Simulation summary

* GeO6Si2 (space group C2): DFT-HSE06 computed minimum vertical gap between the valence and conduction bands 6.99 eV, computed band gap with SOC 6.79 eV, mass density 3.11 g/cm³, energy relative to competing phases 18 meV/atom
* IrMoTi3 (space group Cmcm): DFT-r2SCAN G-modulus 87 GPa, modulus of elasticity in tension 225 GPa
* IrLa2Ni2 (space group Immm), (001)-oriented surface, non-spin-polarized: r2SCAN+rVV10 surface energy 1.15 J/m^2
* NiO15V9 (space group P-1), (021)-oriented surface: r2SCAN+rVV10 surface energy 1.61 J/m^2
* RbDyCdSe3 (space group Cmcm), start: r²SCAN: GW (G0W0 from r2SCAN) (remark: 4f levels left out) computed band gap Eg 3.58 eV
* Cs3P2 (space group C2/c), (010)-oriented surface: r2SCAN+rVV10 surface energy 0.31 J/m^2
* cubic Mg3N2: r2SCAN+rVV10 γ_(001) for the most stable termination 2.286 J/m^2
* ReSiTi (space group P-62m): DFT-r2SCAN average volume per atom 14.3 A^3/atom
* CsIO3 (space group R3m): G0W0 from r2SCAN, before the exciton computed Eg (G0W0, no excitonic correction) 5.50 eV
* YAu3(NO2)4(NO3)16 (space group P-1), (1-10) surface: r2SCAN+rVV10 surface energy 0.25 J/m^2
* BaAu3Ga2 (space group Cmcm): DFT-r2SCAN formation energy -0.59 eV/atom
* Cu3O2F2 (space group P21/c): DFT-r2SCAN G-modulus 34 GPa, modulus of elasticity in tension 90 GPa
* As3CaFe4 (space group Pnma): DFT-r2SCAN max. atomic moment 2.85 μ_B, saturation magnetization 0.00 T, absolute DOS spin polarization at EF 0.00 %, FM stabilisation energy against the most favourable competing order -43 meV per magnetic atom
* Ag4CdSm (space group F-43m): DFT-r2SCAN average volume per atom 20.2 A^3/atom
* CoTa5 (space group Cmmm): DFT-r2SCAN computed band gap Eg 0.00 eV
* GaSe2 (space group P-1): r2SCAN+D4 bulk modulus 22 GPa
* Cu2CdSnTe4 (space group I-42m), (102) surface, against: Si: HSE06, as a correction to r2SCAN+rVV10 HSE06 depth of the valence band maximum below the vacuum level 5.18 eV, EA (HSE06) 4.49 eV
* cubic AsIn (space group F-43m): DFT-HSE06 computed band gap Eg 0.42 eV; vs experiment: band gap 0.36 eV (zinc blende)
* GeNiSc2 (space group P21/m), (11-2)-oriented surface, non-spin-polarized: DFT-r2SCAN work function 3.83 eV
* La2O5Sn (space group Pnma): DFT-r2SCAN mass density 6.39 g/cm³, energy relative to competing phases 54 meV/atom, cohesive energy (E_coh) 6.20 eV/atom
* DyPt8P2 (space group C2/m): DFT-r2SCAN average volume per atom 16.2 A^3/atom
* Bi2CoZr4 (space group I4/mcm), (110)-oriented surface: DFT-r2SCAN (remark: on (110), N next to Zr, H to Co and Zr) r2SCAN dissociative adsorption energy of NH3 (adjacent fragments) -2.06 eV
* TlBa7W8O32 (space group I-4): B3LYP average volume per atom 17.3 A^3/atom
* BaF4Ni (space group Cmc21): r2SCAN+U magnetic moment 0.00 Bohr magnetons per atom